Calculated properties

MoRu6In5 in Cmmm, (010) surface
functional: RPBE
DFT-RPBE adsorption energy E$_{ads}$ of H: -0.28 eV
DFT-RPBE adsorption energy E$_{ads}$ of S: -1.227 eV
RPBE adsorption energy of H relative to that of S: 0.95 eV